Simulation summary

compound	symmetry	method	result
U$_{6}$CN$_{5}$	C2/m	r²SCAN	net spin moment 0.0 Bohr magnetons per atom
LaCoNiGe$_{2}$	I$\bar{4}$m2	r²SCAN	minimum Co–Ge interatomic distance 2.38 Å; minimum Ni–Ge interatomic distance 2.38 Å; minimum La–Ge interatomic distance 3.24 Å
beta-ditantalum nitride	-	r²SCAN	⟨ε$_{2}$^inter⟩ (800–2500 nm) 21
CaFe2O4-type BaLa$_{2}$O$_{4}$	-	HSE	theoretical VBM–CBM gap 4.5 eV